amorphous SiOₓ with x = 1.75 (modelled as Si40O70), reaction Si-Si + HCl → Si-Cl + H-Si of one molecule with one Si-Si bond, at one 2.3 Å bond picked for a low product, with the attacked Si bonded to 3 O and 1 Si, and the leaving Si to 3 O and 1 Si at angles of 110°, 110° and 111° to the bond by r2SCAN+rVV10 (remark: the glass is a bond-switching model; other bonds change too; the highest of 2 saddles) => zero-point correction to the transition-state energy (relative to the free gas and the empty glass) 0.05 eV
amorphous As2Se3, reaction As-Se + HCl → As-Cl + H-Se of one molecule with one As-Se bond, at one 2.42 Å bond picked as typical, with the attacked As bonded to 3 Se, and the leaving Se to 2 As at an angle of 100° to the bond by r2SCAN+rVV10 (remark: a learned potential made the glass; a higher saddle may lie on the way) => zero-point correction to the transition-state energy (relative to the free gas and the empty glass) 0.04 eV
WO₃ in non-crystalline form, reaction W-O + HCl → W-Cl + H-O of one molecule with one W-O bond, a single typical 1.93 Å bond between the attacked W (bound to 6 O) and the leaving O (bound to 2 W, bond angle 109°) by r2SCAN+rVV10 (remark: a learned potential made the glass; its cells are open ones, with large voids; the attacked bond doesn't fully break) => zero-point correction to the transition-state energy (relative to the free gas and the empty glass) 0.01 eV, zero-point correction to the reaction energy (from the free gas and the empty glass) 0.15 eV
glassy phosphosilicate network of composition Si₃₂P₄O₇₄ with 0.125 P atoms per Si, reaction P-O + H2S → P-SH + H-O of one molecule with one P-O bond, a single typical 1.58 Å bond between the attacked P (bound to 4 O) and the leaving O (bound to 2 P, bond angle 132°) by r2SCAN+rVV10 (remark: the glass is a bond-switching model; the highest of 2 saddles; a higher saddle may lie on the way) => zero-point correction to the transition-state energy (relative to the free gas and the empty glass) 0.02 eV
clean InN(0001)-(2×2) surface with In adatoms, reaction Si2H6(g) → SiH3* + SiH3* (dissociative adsorption; SiH3 goes to the In adatom and SiH3 to the In rest atom) at an adatom and the nearest rest atom (bare In and bare In), in-plane supercell area 1.30 nm² by r2SCAN+rVV10 (remark: its electronic state is in doubt) => zero-point correction to the transition-state energy (relative to the separated reactants) -0.10 eV, zero-point correction to the reaction energy (from the separated reactants to the product) -0.02 eV